Computed values

r2SCAN+SOC predicts that tetragonal Ti2IrGe2 (P4/mnc) (remark: doubtful: it includes the strain energy of another functional's geometry) has a formation energy of -0.67 eV per atom.
rVV10 gives a two-dimensional structure of trigonal SbTeCl (P3m1) (2 layers thick) (remark: doubtful) an electron affinity of 6.44 eV.
DD-r2SCANH gives monoclinic MgHfTi2O7 (C2) a theoretical widest gap near the Fermi level of 6.711 eV and a theoretical gap between filled and empty levels of 6.711 eV.
r²SCAN gives Ni4CuIn (F-43m) (remark: not the ground state; doubtful) a lattice constant a of 6.664 Å.
TM predicts that a (010)-cut slab of ordered Sr0.5Ca0.5Ga (~8 Å thick, indexed on the ordered crystal's axes, outermost Ca replaced by Ba) has a density of states within about 0.2 eV of the Fermi level of 0.844 states/eV per atom.
HISS predicts that tetragonal RuZn4(1 1 0) (I4/m) (4.4 Å thick film) has a work function of 3.11 eV.
r²SCAN predicts that CuAu-type LiBi has a density of states within about 0.4 eV of the Fermi level of 0.329 states/eV per atom.
HSE06 gives tetragonal Nb4CrN5(1 0 0) (I4/m) (13.7 Å thick film) (remark: doubtful: it includes the strain energy of another functional's geometry) a surface energy of 2.07 J/m².
r²SCAN gives tetragonal TiTa4Mo5 (P4/mmm) a formation energy of -0.16 eV per atom.
rev-vdW-DF2 gives a neutral Se monovacancy (V_{Se}) (site 1 of 4) in trigonal Ta2MoSe4Te2 (P3m1) (36-site supercell) (remark: doubtful: the cells may differ in a second way, such as a distortion that only some of them made, so their differences needn't come from the stated change) a density of states within about 0.4 eV of the Fermi level of 0.465 states/eV per atom.
WC gives Sb replacing Ru (Sb_{Ru}) in tetragonal RuAl2 (I4/mmm) (substitution level 1/9) (remark: doubtful: the moment doesn't fit the electron count, so bands are partly filled on this k-mesh) a theoretical gap between filled and empty levels of 0.000 eV.
GW (G0W0@r2SCAN) predicts that a two-dimensional structure of rhombohedral SrI2 (R-3m) (3 layers thick) has a theoretical smallest direct gap of 6.503 eV.
rev-vdW-DF2 gives Ir replacing Nb (Ir_{Nb}) in cubic Laves phase NbCr2 (substitution level 1/8) a density of states within about 0.4 eV of the Fermi level of 1.158 states/eV per atom.
MEAM (force field) gives tetragonal NiCu3(1 1 0) (P4/mmm) (7.1 Å thick film) a surface energy of 1.47 J/m².
SCAN predicts that monoclinic Zr4Ta2Si4C (C2/m) has a density of states within about 0.4 eV of the Fermi level of 0.416 states/eV per atom.
r2SCAN+D3(BJ) predicts that La3Ir (Pnma) has a volume of 30.6 Å³ per atom.
PBEsol predicts that tetragonal CaAu2GaAl (P4/nmm) has a bulk modulus of 89 GPa.
PBEsol predicts that tetragonal NiAlS2(1 1 0) (I-42d) (7.3 Å thick film) has a net magnetic moment of 0.25 μB per atom.
PBEsol predicts that tetragonal BeZnSn2As4(1 0 0) (I-4) (14.3 Å thick film) has an electron affinity of 3.98 eV.
PBEsol+DMFT gives cubic MnRhTe(1 1 0) (F-43m) (6.4 Å thick film) a largest lasting moment of a d shell in the paramagnet of 4.056 μB and a largest instantaneous moment of a d shell of 4.141 μB.
HSE06 gives orthorhombic Ta3Nb3W4Mo4 (Cmmm) a density of states within about 0.4 eV of the Fermi level of 0.520 states/eV per atom and an energy of mixing from Ta3W2Mo2 and Nb3W2Mo2 in the Fmmm structure of -1.132 meV/atom.
r²SCAN predicts that Sc replacing Ca (Sc_{Ca}) in brownmillerite Ca2Al2O5 (substitution level 1/8) has a net spin moment of the cell of 1 μB and a largest spin moment on one atom of 0.371 μB.
r2SCAN+D3(BJ) predicts that a sheet of Ta2CSb2 (R-3m) (2 layers) (remark: doubtful) has a cleavage energy of 0.45 J/m².
MACE-MPA-0 (machine-learned potential) predicts that Ta4IrRuAl6 (P-3m1) has a transverse speed of sound in a polycrystal of 2.862 km/s and an elastic Debye temperature of 381.3 K.